BEEF-vdW gives a Sr atom occupying a Ba lattice site in monoclinic CoBaSO (P21/m) (substituted fraction x = 1/8) a total spin moment m_s of the cell of 0.001 μ_B and a largest atomic spin magnetic moment of 2.141 μ_B. MACE-MPA-0 (machine-learned potential) gives tetragonal SnIn2Ag2(100) surface (P4/mbm) (16.4 Å slab) (remark: doubtful: the cells may differ in a second way, such as a distortion that only some of them made, so their differences needn't come from the stated change) a surface energy σ of 0.52 J m⁻². SevenNet-0 (machine-learned potential) predicts that P substituting for N in In3Ga3N2As4 (Cm) (1 in 6) has a substitution energy of -0.84 eV. vdW-DF-C09 predicts that monoclinic Sn2Ag4Au3 (C2/m) has an average DOS within approximately ±0.4 eV of the Fermi level of 0.310 states/eV per atom. DD-PBE0 predicts that monoclinic SiSe2 (P21/c) has a calculated maximum bandgap in the neighbourhood of the Fermi energy of 3.525 eV and a calculated highest occupied to lowest unoccupied eigenvalue gap of 3.525 eV. When SiSe2 (phase not stated) is measured, the band gap is 2.4 eV. MACE-MPA-0 (machine-learned potential) gives tetragonal CoRh8 (I4/mmm) (remark: not the ground state) a polycrystalline shear modulus in the Voigt-Reuss-Hill approximation of 143.1 GPa, a polycrystalline Young's modulus (Hill) of 366.3 GPa, an elastic constant C11 of 489.4 GPa, an elastic constant C12 of 132.1 GPa, an elastic constant C13 of 210.3 GPa and an elastic constant C33 of 414.5 GPa. DFT-HSE06 gives the (010) surface of Zr2Ru3PdSi3 (Amm2) (5.4 Å film) an average DOS within approximately ±0.2 eV of the Fermi level of 0.576 states/eV per atom. DFT-HSE06 predicts that a Mg atom occupying a Ca lattice site in cubic CaF2 (Fm-3m) (substituted fraction x = 1/16) has a calculated maximum bandgap in the neighbourhood of the Fermi energy of 9.201 eV and a calculated highest occupied to lowest unoccupied eigenvalue gap of 9.201 eV. Experiment gives undoped CaF2 (fluorite, Fm-3m) a band gap of 12.0 eV. r²SCAN+D4 predicts that a sheet of Ga4Se3S (Cm) (2 layers) (remark: doubtful) has an E_vac − E_VBM of 5.88 eV. HISS predicts that cubic AlV3 (Pm-3n) has an average DOS within approximately ±0.4 eV of the Fermi level of 0.560 states/eV per atom, a degree of spin polarisation around E_F of -31.71 % and a largest atomic spin magnetic moment of 0.614 μ_B. DFT (LDA) gives Ni substituting for Co in MnCo2Al (Fm-3m) (12.5% Ni) an average DOS within approximately ±0.4 eV of the Fermi level of 0.635 states/eV per atom, a degree of spin polarisation around E_F of 54.59 %, a total spin moment m_s of the cell of 16.79 μ_B and a largest atomic spin magnetic moment of 2.622 μ_B. DFT-r2SCAN predicts that a neutral Pt-on-La antisite (next to 2 Pt and 2 Ru) in La8Ru3Pt2 (P-1) (26-atom cell) (remark: doubtful: the result may have an error that comes from the set-up or the analysis) has an average outward relaxation of the first-neighbor shell around the defect of -0.580 Å. Stillinger-Weber (force field) gives orthorhombic Cd5S3Se2 (Imm2) a volume per atom of 25.9 Å^3/atom. PBEsol+DMFT predicts that a neutral native Ge interstitial in rhombohedral Ni2FeGeO6 (R3) (calculated in a cell of 40 atoms) has a maximum dynamically screened moment of a d shell in the paramagnetic state of 4.751 μ_B and a largest instantaneous d-shell magnetic moment of 4.774 μ_B. optPBE-vdW gives Sn substituting for Si in LaScRhSi2 (I-4m2) (1 in 10) a substitution energy of 0.61 eV. vdW-DF2 gives Cd substituting for Mg (site 3 of 3) in Mg2ZrPt3 (P-3m1) (1 in 12) (remark: doubtful: it includes the strain energy of another functional's geometry) a substitution energy of 1.40 eV. DFT-HSE06 predicts that a neutral Zn-on-Sb antisite in Zn2BiSbO6 (R-3) (40-atom cell) has a calculated maximum bandgap in the neighbourhood of the Fermi energy of 2.395 eV and a calculated highest occupied to lowest unoccupied eigenvalue gap of 0.000 eV. r²SCAN-L predicts that a Sc atom occupying a Zr lattice site in tetragonal Ir6Zr2B (P4/mmm) (substituted fraction x = 1/8) has an average DOS within approximately ±0.4 eV of the Fermi level of 0.404 states/eV per atom. DFT-HSE06 gives orthorhombic MgCaSrP2(110) surface (Cmc21) (8.2 Å slab) an E_vac − E_VBM of 3.40 eV. DFT-PBEsol gives Ga substituting for Cd in CdInSbSe (R3m) (1 in 7) (remark: doubtful) a substitution energy of 0.72 eV. PET-OMat-S (machine-learned potential) predicts that triclinic Sn2Pb5S7(001) surface (P-1) (9.2 Å slab) has a surface energy σ of 0.18 J m⁻². DFT (LDA) predicts that tetragonal Rh3Ti2Mg (P4/mmm) has an average DOS within approximately ±0.4 eV of the Fermi level of 0.791 states/eV per atom. DFT-r2SCAN gives a B atom occupying an Al lattice site in NiAs-type AlP (substituted fraction x = 1/18) a unit-cell parameter a of 3.602 Å, a c of 5.716 Å, an average nearest-neighbor distance at the 6-coordinate dopant site of 2.361 Å and a lattice volume change on a per-atom basis of 0.506 %. DFT-r2SCAN gives a (100)-cut slab of InAg5Au4 (~7 Å thick, indexed on the ordered crystal's axes) a WF of 4.31 eV.